DFT results

## TaNb2N3 (P21/m), under uniaxial strain of -1% in the [001] direction
DFT (PBEsol) results
computed Eg: 0.00 eV

## HfCo5NiGe6 (Cmm2), at 15 GPa
WC results
computed Eg: 0.00 eV